Simulation summary

L12 Ni3Si / r²SCAN / K_0 241 GPa
β-Ta2N / r²SCAN / K_0 302 GPa [measured: Ta2N (phase not stated): bulk modulus = 360 GPa]